Simulation summary

the reaction cyclo[C(CH2CH3)(SiI3)CHCHCHCH]* → (EtCp)* + SiI3* on Ru/Si-terminated CsCl-type RuSi(110); rev-vdW-DF2 (remark: this method missed its lab check; a lower path, on which other bonds change too, may exist; only an estimate, as no saddle converged); Ea from the adsorbed reactant 0.58 eV; energy of the activated complex relative to the reactant in the gas phase -0.84 eV
the reaction SiBr3I* → SiBr2I* + Br* on Si-terminated hexagonal MoSi2(10-11); r²SCAN+rVV10//rev-vdW-DF2 (remark: the same calculation in rev-vdW-DF2 missed its lab check; the surface itself rearranges); Ea from the adsorbed reactant 0.61 eV; energy of the activated complex relative to the reactant in the gas phase -0.01 eV
hydroxylated α-Al2O3(0001) (15.3 bridging OH/nm²), band of the bend of OH bonded to two Al (mixed with the Al-O stretch of OH bonded to two Al; the 5th highest in wavenumber of 5 such; 2 modes per cell) at the reacting site after the step O-H* + MoCl5 → O-MoCl4* + HCl, 1.4 nm² per periodic cell; rev-vdW-DF2 (remark: such values missed their lab check in r2SCAN+rVV10; the product may have lower forms; less sure, as it couples to atoms that were held); intensity-weighted band center in the harmonic approximation 708 cm⁻¹
PhSH adsorbed on TiN(111), with a full layer of O in the places of the next N, 1.08 intact molecules per nm²; vdW-DF2 (remark: not checked against measurements; the slab relaxes otherwise than in r2SCAN+rVV10; an idealized termination); E_slab+ads − E_slab − E_ads,free -1.00 eV
a-SiO2 (4.1 OH/nm²), reaction O-H* + Hf(MeCp)2Me2 → O-Hf(MeCp)2Me* + CH4 (Hf(MeCp)2Me2 = dimethylbis(methylcyclopentadienyl)hafnium) at a full inhibitor layer of (dimethylamino)trimethylsilane (bound by SiMe3(NMe2) + H* → SiC3H9* + C2H7N; 2.8 per nm²), 10 Pa gas pressure, 1.45 nm² cell; transition-state theory on rev-vdW-DF2//r²SCAN+rVV10 (remark: not checked against measurements; a spectator ligand has slipped on or left its metal; from a constrained structure, not a true saddle; one patch of a glass that a learned potential made; the slab has a lower form; with estimated vibrations); log10(net TOF / s⁻¹) at 150 °C, without competing reactions -25.2; log10(net TOF / s⁻¹) at 250 °C, without competing reactions -20.8; log10(net TOF / s⁻¹) at 350 °C, without competing reactions -17.9
bare Ru(0001), reaction MoCl5 → MoCl4* + Cl* at a full inhibitor layer of aniline (bound by aniline → C6H6N* + ½ H2; 1.9 per nm²), less one molecule per cell,, 1.57 nm² cell; rev-vdW-DF2//r²SCAN+rVV10 (remark: not checked against measurements; its electronic state is in doubt; other bonds change too); reaction energy before product desorption, relative to the separated reactants -5.94 eV
In adatom on a free-standing 1H-MoS2 monolayer with two neighbouring V_S2 column vacancies, top and bottom S missing in each; HSE06+rVV10 on r²SCAN+rVV10 geometries (remark: not checked against measurements); through-sheet diffusion barrier from where the atom lands 2.37 eV
zincblende CdS (space group F-43m, No. 216), sulfur-site nitrogen; HSE06 (remark: this charge state isn't settled); nearest-neighbour N–S distance, charge state +3 1.57 Å; distance of the N atom from the lattice site, charge +3 1.04 Å; nearest-neighbour N–S distance, charge state +2 1.66 Å; distance of the N atom from the lattice site, charge +2 1.29 Å
SiH3Cl on Cu(111); detailed balance with unit sticking on rev-vdW-DF2 (remark: this method missed its lab check on binding energies); log10 of the desorption rate constant in s⁻¹ at 200 °C 12.0; log10 of the desorption rate constant in s⁻¹ at 300 °C 12.7; log10 of the desorption rate constant in s⁻¹ at 400 °C 13.1
the gas-phase ligand exchange Rh(CH2CHCH2)3 + AlH3 → RhH(CH2CHCH2)2 + AlH2(CH2CHCH2); PBE0-D3(BJ)//ωB97X-D3(BJ) (remark: not checked against measurements); molar reaction enthalpy ΔrH at T = 298 K -7.4 kJ mol⁻¹
the reaction MoOCl4* → MoOCl3* + Cl* on Mo(110) precovered with 5.3 Cl per nm², 1.12 nm² cell; rev-vdW-DF2 (remark: this method missed its lab check on clean surfaces' barriers; the layer rearranges into a higher form than its reference, and a lower one may exist); energy of the activated complex relative to the reactant in the gas phase -4.23 eV
peroxide defect formed by hole self-trapping (charge state +2) in amorphous In-Ga-Zn-O (In:Ga:Zn = 1:2:1), within a few Å of an O site at EV, initial d(O–Zn) = 1.89, 1.92, 1.94 Å; HISS (remark: a learned potential made the glass; not checked against measurements, and a related check on crystals missed; one site in one model; includes a lasting rearrangement of the glass); (+2/0) charge transition level below the CBM 2.54 eV; (+2/0) charge transition level above the VBM 1.23 eV
wurtzite AlN, aluminum-site calcium, M_tot = 1 μ_B at q = 0, M_tot = 0 μ_B at q = -1; DD-r²SCAN; total mass-weighted distortion ΔQ (0/-1) 1.48 amu^½ Å; largest atom displacement on changing charge state, 0/-1 0.14 Å
In-Zn-O in the amorphous phase (In:Zn at. ratio 1:3), Zn atom (bonded to 4 O at 1.95 to 2.01 Å), pristine structure from quench run 1; r²SCAN (remark: such values missed their lab check; a learned potential made the glass); ⁶⁷Zn NQCC (C_Q) 9.7 MHz; η (EFG) 0.88
In-Ga-O in the amorphous phase (In:Ga at. ratio 3:1), O atom (neighbours Ga at 1.84 Å (which has 3 O), Ga at 1.95 Å (4 O), In at 2.20 Å (6 O); 2.4 Å from the defect) at an O vacancy holding one H (charge +1; as H on metal; the missing O was bonded to 1 In and 2 Ga; nearest metals Ga at 1.8 Å, Ga at 2.2 Å, In at 2.3 Å, In at 3.2 Å and Ga at 3.2 Å); HSE06 ΔSCF on r²SCAN geometries (remark: not checked against measurements; a learned potential made the glass; without the cell's charged background, about 0.2 eV higher per unit of positive charge); oxygen 1s core-level binding energy minus its mean value in the film without defects 0.59 eV
zincblende CSi, carbon-site scandium, 1×10²⁰ cm⁻³ defects in the +1 charge state, Sc displaced on relaxation into an interstitial–vacancy-like pair, without phonon–carrier scattering; HSE06 (partly with r²SCAN force constants) + T-matrix and Boltzmann transport (remark: the same calculation in r2SCAN missed its lab check on dopants that give free carriers; the defect's scattering is probably a little low; from a small supercell, whose images affect the defect strongly); mean phonon-defect scattering rate τ⁻¹ at 2 THz from the force-constant perturbation VK alone 0.43 ns⁻¹; mean phonon-defect scattering rate τ⁻¹ at 3 THz from the force-constant perturbation VK alone 2.6 ns⁻¹; mean phonon-defect scattering rate τ⁻¹ at 4 THz from the force-constant perturbation VK alone 11 ns⁻¹; mean phonon-defect scattering rate τ⁻¹ at 6 THz from the force-constant perturbation VK alone 180 ns⁻¹; mean phonon-defect scattering rate τ⁻¹ at 8 THz from the force-constant perturbation VK alone 230 ns⁻¹; mean phonon-defect scattering rate τ⁻¹ at 12 THz from the force-constant perturbation VK alone 210 ns⁻¹